First-principles data

When Pnma Cr3C2(001)/Ima2 Ca2Al2O5(010) is calculated with r2SCAN+rVV10, the minimum interfacial distance is 1.97 Å and the interface dipole potential is 1.45 eV.